First-principles data

r2SCAN+rVV10 gives a cubic LuRh$_2$(110)/cubic YZn(110) stack a W$_{sep}$ of 3.54 J/m2, a shortest interatomic distance across the interface of 2.42 Å and a contact potential difference Φ(LuRh$_2$) − Φ(YZn) of 0.45 eV.

r2SCAN+rVV10 gives an orthorhombic platinum silicide (101)/tetragonal copper(I) sulfide (100) stack (remark: this method failed a lab check: work of separation) a W$_{sep}$ of 1.51 J/m2.

r2SCAN+rVV10 predicts that a cubic YZn(100)/rhombohedral nickel subsulfide (10$\bar{1}$1) stack has a W$_{sep}$ of 3.12 J/m2, a shortest interatomic distance across the interface of 2.46 Å and a contact potential difference Φ(YZn) − Φ(Ni$_3$S$_2$) of -1.57 eV.

r2SCAN+rVV10 predicts that a rutile-type ruthenium dioxide (100)/L12 VRh$_3$(110) stack has a W$_{sep}$ of 3.39 J/m2, a shortest interatomic distance across the interface of 1.78 Å and a contact potential difference Φ(RuO$_2$) − Φ(VRh$_3$) of 1.46 eV.

r2SCAN+rVV10 gives an orthorhombic calcium bromide (010)/trigonal BaMg$_2$As$_2$(10$\bar{1}$1) stack a W$_{sep}$ of 0.38 J/m2, a shortest interatomic distance across the interface of 2.59 Å and a dipole-induced potential shift at the interface of 1.55 eV.

r2SCAN+rVV10 gives the interface between titanium nitride (001) and tantalum disilicide (0001) a W$_{sep}$ of 2.62 J/m2, an adhesion energy W$_{ad}$ (capped at twice the metal's surface energy) of 2.62 J/m2 and an interfacial distance of 2.34 Å.

r2SCAN+rVV10 gives an orthorhombic ruthenium diantimonide (101)/L-Mg$_2$NF(001) stack a W$_{sep}$ of 1.01 J/m2, a shortest interatomic distance across the interface of 2.24 Å and a dipole-induced potential shift at the interface of 1.56 eV.

r2SCAN+rVV10 predicts that a tetragonal strontium tungstate (112)/cubic strontium chloride (110) stack has a W$_{sep}$ of 0.64 J/m2, a shortest interatomic distance across the interface of 2.55 Å and a dipole-induced potential shift at the interface of 0.30 eV.